Relaxed structures from a DFT study of Mg at the coincidence interface of Cu(111) with two sheets of 2H-MoS2

They can include metastable forms and reference structures, such as a clean host or a free molecule. Learned potentials proposed many of the starting structures, and made any amorphous part.

A periodic cell (Cu113MgMo24S48), relaxed in r2SCAN+rVV10 with the first 31 atoms held:
186
Lattice="-10.0695 4.3602 0 1.2587 -10.9005 0 0 0 24.2559" pbc="T T T"
Cu -2.632 -4.004 0.628
Cu -3.869 -6.248 0.667
Cu -1.297 -6.196 0.668
Cu -5.198 -4.065 0.668
Cu -0.071 -3.953 0.667
Cu -3.957 -1.812 0.667
Cu -1.402 -1.752 0.668
Cu 1.121 -10.512 0.813
Cu -2.593 -8.385 0.753
Cu -0.075 -8.361 0.813
Cu -6.429 -6.229 0.761
Cu -7.684 -4.04 0.813
Cu -8.876 -1.82 0.761
Cu -6.446 -1.847 0.753
Cu -7.65 0.378 0.776
Cu -5.177 0.36 0.776
Cu -2.661 0.397 0.761
Cu -6.398 2.511 0.776
Cu -8.927 2.58 0.753
S -2.632 -4.004 22.599
S -2.005 -9.454 22.706
S -7.037 -7.277 22.706
S -3.888 -6.867 22.655
S -0.783 -6.52 22.654
S -8.926 -4.731 22.714
S -5.735 -4.347 22.654
S -7.665 -1.823 22.706
S -4.483 -1.485 22.655
S -1.378 -1.145 22.654
S -9.595 0.699 22.655
S -6.408 1.083 22.722
Cu -2.613 -6.89 2.733
Cu -3.889 -4.734 2.693
Cu -1.375 -4.712 2.694
Cu -5.158 -2.574 2.736
Cu -2.652 -2.546 2.696
Cu -0.146 -2.529 2.735
Cu -1.37 -9.075 2.81
Cu -7.688 -6.898 2.808
Cu -5.142 -6.902 2.763
Cu -0.109 -6.888 2.785
Cu -6.41 -4.743 2.784
Cu -7.674 -2.558 2.81
Cu -8.941 -0.353 2.764
Cu -6.418 -0.38 2.785
Cu -3.903 -0.378 2.767
Cu -1.403 -0.36 2.787
Cu -7.685 1.827 2.783
Cu -5.141 1.82 2.784
Cu -8.936 -4.723 2.852
Cu -3.891 -7.613 4.802
Cu -1.387 -7.61 4.825
Cu -7.679 -5.448 4.849
Cu -5.15 -5.441 4.808
Cu -2.642 -5.432 4.788
Cu -0.141 -5.431 4.814
Cu -6.413 -3.276 4.826
Cu -3.896 -3.278 4.794
Cu -1.4 -3.27 4.793
Cu -7.685 -1.087 4.817
Cu -5.156 -1.107 4.808
Cu -2.652 -1.106 4.82
Cu -0.145 -1.094 4.825
Cu -8.956 1.097 4.806
Cu -6.419 1.091 4.803
Cu -3.9 1.088 4.821
Cu -7.68 3.279 4.814
Cu -0.138 -9.812 4.856
Cu -8.947 -3.258 4.853
Cu -7.688 0.371 6.839
Cu -5.162 0.359 6.842
Cu -6.425 2.557 6.829
Cu 1.108 -10.539 6.882
Cu -2.648 -8.338 6.858
Cu -0.146 -8.34 6.889
Cu -6.428 -6.168 6.865
Cu -3.906 -6.153 6.863
Cu -1.399 -6.15 6.887
Cu -7.687 -3.992 6.881
Cu -5.159 -3.991 6.89
Cu -2.653 -3.99 6.91
Cu -0.151 -3.982 6.886
Cu -8.949 -1.794 6.872
Cu -6.417 -1.819 6.859
Cu -3.907 -1.832 6.894
Cu -1.407 -1.828 6.898
Cu -2.662 0.355 6.886
Cu -8.961 2.547 6.857
Cu -5.178 1.823 8.848
Cu -1.419 -9.075 8.919
Cu -7.708 -6.899 8.894
Cu -5.174 -6.891 8.879
Cu -2.664 -6.88 8.929
Cu -0.138 -6.865 8.93
Cu -8.967 -4.718 8.901
Cu -6.425 -4.723 8.928
Cu -7.677 -2.526 8.888
Cu -6.428 -0.358 8.867
Cu -3.937 -0.384 8.93
Cu -1.426 -0.38 8.941
Cu -8.943 -0.318 8.906
Cu -7.696 1.836 8.853
Cu -3.919 -4.716 8.983
Cu -1.394 -4.703 8.998
Cu -5.18 -2.547 8.969
Cu -2.67 -2.545 9.016
Cu -0.148 -2.525 8.969
Cu -6.466 1.1 10.841
Cu -0.143 -9.812 10.908
Cu -3.974 -7.671 10.89
Cu -7.704 -5.452 10.909
Cu -8.892 -3.262 10.876
Cu -7.689 -1.066 10.888
Cu -4 1.067 10.896
Cu -7.7 3.287 10.873
Cu -5.19 -5.503 11.005
Cu -2.666 -5.398 11.033
Cu -0.042 -5.357 10.995
Cu -6.465 -3.304 10.985
Cu -5.266 -1.087 10.998
Cu -2.721 -1.036 11.044
Cu -0.139 -1.026 10.998
Cu -8.902 1.176 10.976
Cu -3.967 -3.258 11.069
Cu -1.378 -3.201 11.071
Mg -1.397 -7.587 11.157
S -0.47 -8.495 13.325
S -5.503 -6.243 13.289
S -2.394 -5.88 13.324
S -7.38 -3.723 13.269
S -9.34 -1.186 13.286
S -6.117 -0.846 13.281
S -2.983 -0.504 13.327
S -8.068 1.696 13.271
S -4.876 2.086 13.258
S -9.931 4.226 13.282
S -4.232 -3.361 13.354
S -1.142 -3.021 13.354
Mo -6.357 0.988 14.845
Mo -3.843 -7.004 14.88
Mo -0.703 -6.64 14.896
Mo -8.849 -4.834 14.873
Mo -5.728 -4.449 14.896
Mo -2.585 -4.097 14.941
Mo -7.625 -1.917 14.861
Mo -4.464 -1.556 14.912
Mo -1.318 -1.196 14.916
Mo -9.516 0.618 14.893
Mo -3.218 1.334 14.886
Mo -8.245 3.531 14.858
S -0.474 -8.475 16.431
S -5.526 -6.283 16.432
S -7.415 -3.72 16.433
S -9.295 -1.201 16.439
S -6.171 -0.814 16.424
S -8.024 1.718 16.416
S -4.903 2.069 16.423
S -9.898 4.264 16.439
S -2.38 -5.938 16.465
S -4.277 -3.366 16.482
S -1.099 -3.007 16.481
S -3 -0.457 16.467
S -3.91 -6.932 19.521
S -0.729 -6.569 19.523
S -5.799 -4.375 19.523
S -2.63 -4.008 19.475
S -4.524 -1.438 19.521
S -1.363 -1.08 19.523
S -9.527 0.707 19.521
S -2.005 -9.444 19.551
S -7.046 -7.288 19.552
S -8.924 -4.734 19.565
S -7.651 -1.831 19.552
S -6.407 1.079 19.558
Mo -2.428 -5.819 21.043
Mo -4.302 -3.276 21.043
Mo -1.162 -2.925 21.043
Mo -3.686 -8.726 21.109
Mo -0.538 -8.364 21.114
Mo -8.714 -6.555 21.114
Mo -5.572 -6.184 21.087
Mo -7.451 -3.641 21.114
Mo -9.344 -1.104 21.087
Mo -6.191 -0.733 21.109
Mo -3.047 -0.371 21.086
Mo -8.086 1.8 21.109

A periodic cell (Cu113MgMo24S48), relaxed in r2SCAN+rVV10 with the first 31 atoms held:
186
Lattice="-10.0695 4.3602 0 1.2587 -10.9005 0 0 0 24.2559" pbc="T T T"
Cu -2.632 -4.004 0.628
Cu -3.869 -6.248 0.667
Cu -1.297 -6.196 0.668
Cu -5.198 -4.065 0.668
Cu -0.071 -3.953 0.667
Cu -3.957 -1.812 0.667
Cu -1.402 -1.752 0.668
Cu 1.121 -10.512 0.813
Cu -2.593 -8.385 0.753
Cu -0.075 -8.361 0.813
Cu -6.429 -6.229 0.761
Cu -7.684 -4.04 0.813
Cu -8.876 -1.82 0.761
Cu -6.446 -1.847 0.753
Cu -7.65 0.378 0.776
Cu -5.177 0.36 0.776
Cu -2.661 0.397 0.761
Cu -6.398 2.511 0.776
Cu -8.927 2.58 0.753
S -2.632 -4.004 22.599
S -2.005 -9.454 22.706
S -7.037 -7.277 22.706
S -3.888 -6.867 22.655
S -0.783 -6.52 22.654
S -8.926 -4.731 22.714
S -5.735 -4.347 22.654
S -7.665 -1.823 22.706
S -4.483 -1.485 22.655
S -1.378 -1.145 22.654
S -9.595 0.699 22.655
S -6.408 1.083 22.722
Cu -2.617 -6.9 2.734
Cu -3.894 -4.744 2.694
Cu -1.379 -4.722 2.691
Cu -5.163 -2.581 2.736
Cu -2.657 -2.555 2.693
Cu -0.151 -2.538 2.732
Cu -1.373 -9.086 2.809
Cu -7.691 -6.907 2.809
Cu -5.146 -6.909 2.767
Cu -0.112 -6.898 2.783
Cu -6.412 -4.752 2.788
Cu -7.677 -2.567 2.81
Cu -8.945 -0.362 2.761
Cu -6.423 -0.387 2.785
Cu -3.908 -0.386 2.765
Cu -1.406 -0.371 2.783
Cu -7.689 1.82 2.784
Cu -5.144 1.814 2.785
Cu -8.937 -4.734 2.852
Cu -0.144 -9.837 4.849
Cu -3.898 -7.628 4.808
Cu -1.394 -7.63 4.823
Cu -5.156 -5.459 4.821
Cu -2.652 -5.451 4.789
Cu -0.148 -5.452 4.808
Cu -6.42 -3.293 4.829
Cu -3.91 -3.294 4.789
Cu -1.411 -3.29 4.785
Cu -7.695 -1.105 4.816
Cu -5.168 -1.121 4.809
Cu -2.664 -1.126 4.815
Cu -0.153 -1.115 4.821
Cu -8.965 1.079 4.8
Cu -6.427 1.079 4.804
Cu -3.909 1.071 4.82
Cu -7.686 3.263 4.82
Cu -7.682 -5.468 4.855
Cu -8.95 -3.278 4.851
Cu -7.702 0.348 6.83
Cu -5.177 0.341 6.843
Cu -6.431 2.538 6.84
Cu 1.103 -10.577 6.879
Cu -2.658 -8.361 6.861
Cu -0.151 -8.379 6.872
Cu -6.429 -6.196 6.886
Cu -3.911 -6.18 6.889
Cu -1.414 -6.177 6.881
Cu -7.693 -4.022 6.886
Cu -5.176 -4.016 6.903
Cu -2.682 -4.01 6.89
Cu -0.166 -4.01 6.871
Cu -3.934 -1.853 6.89
Cu -1.425 -1.857 6.887
Cu -8.964 -1.826 6.872
Cu -6.438 -1.845 6.864
Cu -2.675 0.324 6.877
Cu -8.972 2.519 6.854
Cu -7.698 1.803 8.844
Cu -1.424 -9.125 8.891
Cu -7.703 -6.945 8.902
Cu -5.161 -6.93 8.926
Cu -0.163 -6.92 8.906
Cu -8.969 -4.776 8.89
Cu -7.713 -2.57 8.901
Cu -0.169 -2.564 8.944
Cu -8.972 -0.358 8.895
Cu -6.449 -0.387 8.856
Cu -3.962 -0.408 8.929
Cu -1.439 -0.416 8.933
Cu -5.183 1.798 8.865
Cu -2.659 -6.916 8.957
Cu -6.442 -4.76 8.955
Cu -3.945 -4.743 8.999
Cu -1.446 -4.714 8.958
Cu -5.216 -2.575 8.983
Cu -2.71 -2.564 8.994
Cu -6.46 1.058 10.84
Cu -0.173 -9.838 10.906
Cu -1.409 -7.74 10.94
Cu -7.726 -5.516 10.931
Cu -8.958 -3.351 10.876
Cu -7.694 -1.103 10.863
Cu -3.979 1.047 10.904
Cu -8.909 1.157 10.922
Cu -7.679 3.233 10.898
Cu -3.917 -7.724 10.974
Cu -5.224 -5.538 11.039
Cu -2.727 -5.502 11.042
Cu -6.517 -3.334 11.015
Cu -1.436 -3.172 11.041
Cu -5.267 -1.112 11.002
Cu -2.739 -1.051 11.03
Cu -0.151 -1.059 10.969
Mg -0.178 -5.447 11.117
Cu -3.99 -3.295 11.074
S -3.597 -8.683 13.272
S -0.462 -8.326 13.258
S -8.626 -6.538 13.268
S -5.464 -6.12 13.316
S -2.353 -5.764 13.336
S -7.328 -3.603 13.296
S -1.1 -2.922 13.341
S -6.073 -0.735 13.297
S -2.947 -0.388 13.308
S -8.022 1.825 13.274
S -4.195 -3.26 13.365
S -9.24 -1.072 13.385
Mo -1.91 -9.433 14.862
Mo -6.947 -7.247 14.866
Mo -3.802 -6.882 14.896
Mo -0.671 -6.536 14.907
Mo -8.837 -4.701 14.86
Mo -5.688 -4.337 14.918
Mo -2.542 -3.982 14.948
Mo -7.55 -1.812 14.9
Mo -4.42 -1.438 14.912
Mo -1.277 -1.08 14.897
Mo -9.473 0.758 14.913
Mo -6.32 1.105 14.855
S -3.592 -8.719 16.421
S -0.445 -8.362 16.429
S -8.615 -6.509 16.424
S -6.106 -0.69 16.447
S -2.949 -0.33 16.447
S -7.981 1.846 16.432
S -5.489 -6.172 16.451
S -2.338 -5.821 16.48
S -7.387 -3.625 16.452
S -4.231 -3.245 16.491
S -1.064 -2.875 16.485
S -9.251 -1.081 16.456
S -3.909 -6.93 19.521
S -0.728 -6.566 19.524
S -5.798 -4.371 19.523
S -2.629 -4.005 19.475
S -4.522 -1.434 19.521
S -1.362 -1.077 19.524
S -9.527 0.71 19.521
S -2.004 -9.441 19.551
S -7.046 -7.285 19.552
S -8.923 -4.732 19.565
S -7.65 -1.828 19.552
S -6.406 1.083 19.558
Mo -2.428 -5.817 21.043
Mo -4.301 -3.273 21.043
Mo -1.162 -2.923 21.044
Mo -3.685 -8.724 21.109
Mo -0.537 -8.362 21.115
Mo -8.714 -6.553 21.115
Mo -5.571 -6.182 21.087
Mo -7.451 -3.639 21.114
Mo -9.343 -1.102 21.087
Mo -6.189 -0.731 21.109
Mo -3.046 -0.369 21.087
Mo -8.086 1.802 21.109

A periodic cell (Cu113MgMo24S48), relaxed in r2SCAN+rVV10 with the first 31 atoms held:
186
Lattice="-10.0695 4.3602 0 1.2587 -10.9005 0 0 0 24.2559" pbc="T T T"
Cu -2.632 -4.004 0.628
Cu -3.869 -6.248 0.667
Cu -1.297 -6.196 0.668
Cu -5.198 -4.065 0.668
Cu -0.071 -3.953 0.667
Cu -3.957 -1.812 0.667
Cu -1.402 -1.752 0.668
Cu 1.121 -10.512 0.813
Cu -2.593 -8.385 0.753
Cu -0.075 -8.361 0.813
Cu -6.429 -6.229 0.761
Cu -7.684 -4.04 0.813
Cu -8.876 -1.82 0.761
Cu -6.446 -1.847 0.753
Cu -7.65 0.378 0.776
Cu -5.177 0.36 0.776
Cu -2.661 0.397 0.761
Cu -6.398 2.511 0.776
Cu -8.927 2.58 0.753
S -2.632 -4.004 22.599
S -2.005 -9.454 22.706
S -7.037 -7.277 22.706
S -3.888 -6.867 22.655
S -0.783 -6.52 22.654
S -8.926 -4.731 22.714
S -5.735 -4.347 22.654
S -7.665 -1.823 22.706
S -4.483 -1.485 22.655
S -1.378 -1.145 22.654
S -9.595 0.699 22.655
S -6.408 1.083 22.722
Cu -2.61 -6.897 2.737
Cu -3.887 -4.741 2.697
Cu -1.373 -4.719 2.697
Cu -5.154 -2.58 2.736
Cu -2.651 -2.552 2.698
Cu -0.148 -2.533 2.731
Cu -1.363 -9.079 2.806
Cu -7.685 -6.906 2.811
Cu -5.139 -6.909 2.768
Cu -0.104 -6.893 2.788
Cu -6.404 -4.755 2.782
Cu -7.669 -2.565 2.808
Cu -8.94 -0.359 2.763
Cu -6.415 -0.385 2.783
Cu -3.901 -0.383 2.764
Cu -1.401 -0.365 2.787
Cu -7.683 1.821 2.783
Cu -5.138 1.816 2.783
Cu -8.928 -4.729 2.855
Cu -3.886 -7.628 4.812
Cu -1.377 -7.619 4.827
Cu -5.14 -5.46 4.819
Cu -2.637 -5.445 4.795
Cu -0.132 -5.443 4.821
Cu -6.403 -3.302 4.814
Cu -3.894 -3.289 4.801
Cu -1.401 -3.28 4.794
Cu -7.682 -1.099 4.814
Cu -5.153 -1.118 4.804
Cu -2.653 -1.115 4.822
Cu -0.144 -1.105 4.826
Cu -8.963 1.092 4.792
Cu -6.416 1.082 4.8
Cu -3.886 1.083 4.808
Cu -7.673 3.262 4.823
Cu -0.128 -9.822 4.855
Cu -7.667 -5.465 4.855
Cu -8.932 -3.267 4.86
Cu -6.415 -1.87 6.834
Cu -7.712 0.37 6.814
Cu -5.135 0.359 6.819
Cu 1.121 -10.557 6.884
Cu -0.127 -8.353 6.887
Cu -2.631 -8.349 6.862
Cu -6.408 -6.197 6.882
Cu -3.889 -6.18 6.889
Cu -1.388 -6.165 6.894
Cu -7.671 -4.023 6.888
Cu -5.146 -4.023 6.901
Cu -2.653 -4.005 6.915
Cu -0.156 -3.994 6.885
Cu -8.933 -1.808 6.895
Cu -3.916 -1.843 6.906
Cu -1.41 -1.839 6.897
Cu -2.647 0.345 6.882
Cu -8.963 2.535 6.859
Cu -6.416 2.529 6.853
Cu -1.396 -9.095 8.907
Cu -7.689 -6.91 8.905
Cu -5.139 -6.918 8.924
Cu -0.142 -6.895 8.939
Cu -8.958 -4.752 8.91
Cu -6.408 -4.759 8.946
Cu -7.703 -2.597 8.921
Mg -6.428 -0.387 8.895
Cu -3.88 -0.4 8.937
Cu -1.397 -0.394 8.945
Cu -8.996 -0.348 8.931
Cu -7.707 1.845 8.872
Cu -5.147 1.84 8.876
Cu -2.626 -6.904 8.961
Cu -3.893 -4.761 9.011
Cu -1.404 -4.716 9.005
Cu -5.15 -2.611 8.989
Cu -2.657 -2.568 9.016
Cu -0.146 -2.538 8.963
Cu -0.157 -9.813 10.923
Cu -7.703 -5.474 10.923
Cu -8.954 -3.299 10.92
Cu -6.44 1.11 10.931
Cu -3.954 1.06 10.897
Cu -7.673 3.264 10.899
Cu -3.877 -7.692 10.97
Cu -1.357 -7.676 10.977
Cu -5.174 -5.527 11.031
Cu -0.094 -5.441 11.021
Cu -6.487 -3.312 10.992
Cu -7.729 -1.098 10.973
Cu -2.7 -1.067 11.039
Cu -0.131 -1.045 10.989
Cu -8.9 1.135 10.961
Cu -2.612 -5.498 11.069
Cu -3.948 -3.308 11.078
Cu -1.372 -3.235 11.069
Cu -5.236 -1.115 11.056
S -3.648 -8.729 13.265
S -0.522 -8.382 13.254
S -5.516 -6.171 13.299
S -2.408 -5.815 13.343
S -7.394 -3.657 13.266
S -1.155 -2.969 13.347
S -9.351 -1.124 13.29
S -6.132 -0.78 13.287
S -2.998 -0.441 13.306
S -8.079 1.769 13.266
S -9.945 4.298 13.261
S -4.244 -3.308 13.356
Mo -8.893 -4.758 14.844
Mo -6.375 1.055 14.844
Mo -1.967 -9.485 14.855
Mo -7.003 -7.297 14.854
Mo -3.861 -6.931 14.889
Mo -0.721 -6.581 14.886
Mo -5.745 -4.385 14.9
Mo -2.599 -4.032 14.945
Mo -7.637 -1.853 14.86
Mo -4.477 -1.491 14.905
Mo -1.331 -1.131 14.896
Mo -9.528 0.687 14.887
S -3.65 -8.77 16.413
S -0.496 -8.411 16.414
S -8.666 -6.558 16.417
S -5.549 -6.215 16.438
S -7.448 -3.662 16.421
S -9.309 -1.135 16.433
S -6.181 -0.749 16.423
S -3.009 -0.382 16.443
S -8.041 1.789 16.413
S -2.389 -5.873 16.471
S -4.293 -3.296 16.482
S -1.11 -2.933 16.474
S -3.911 -6.93 19.521
S -0.729 -6.567 19.523
S -5.8 -4.373 19.523
S -2.631 -4.006 19.474
S -4.524 -1.435 19.52
S -1.364 -1.078 19.523
S -9.528 0.708 19.521
S -2.006 -9.442 19.551
S -7.047 -7.286 19.551
S -8.925 -4.733 19.565
S -7.652 -1.83 19.551
S -6.407 1.081 19.557
Mo -2.429 -5.818 21.043
Mo -4.302 -3.274 21.043
Mo -1.163 -2.924 21.043
Mo -3.686 -8.725 21.108
Mo -0.539 -8.363 21.114
Mo -8.715 -6.554 21.115
Mo -5.572 -6.183 21.087
Mo -7.452 -3.639 21.114
Mo -9.344 -1.103 21.087
Mo -6.191 -0.732 21.108
Mo -3.047 -0.369 21.087
Mo -8.087 1.801 21.109
